Calculated properties

1. TaSeTe (space group R3m), Bi substituting for Se, 25% Bi: DFT-LDA DOS within ~0.4 eV of EF 0.703 states/eV per atom
2. orthorhombic TiNb2N3 (space group No. 63), hafnium substitutional on niobium (HfNb) (site 1 of 2), with 12.5% hafnium: vdW-DF DOS within ~0.4 eV of EF 0.400 states/eV per atom
3. monoclinic HfZr3N4 (space group No. 12): DFT-LDA DOS within ~0.4 eV of EF 0.316 states/eV per atom
4. cubic CuS2 (space group No. 205): DFT-LDA DOS within ~0.4 eV of EF 0.498 states/eV per atom
5. Ni2B (space group I4/mcm), P substituting for B, 1 in 8: optB86b-vdW DOS within ~0.4 eV of EF 0.629 states/eV per atom
6. monoclinic OsCrSb3As (space group No. 6): DFT (r2SCAN) DOS within ~0.4 eV of EF 0.245 states/eV per atom, electron spin polarization in an energy window around EF -57.49 %, largest atomic spin magnetic moment 2.285 μ_B
7. LiIn (space group Pm-3m), neutral In vacancy, 32-atom cell: DFT-LDA DOS within ~0.4 eV of EF 0.300 states/eV per atom
8. orthorhombic Hf3NbO8 (space group No. 25), neutral oxygen vacancy (VO) (site 4 of 6), calculated in a cell of 24 atoms: DFT (PBEsol) (remark: doubtful) DOS within ~0.4 eV of EF 0.217 states/eV per atom